Computed values

HSE06 predicts that LaTi2Ir2 (I4/mmm) has an enthalpy of formation of -0.90 eV atom⁻¹.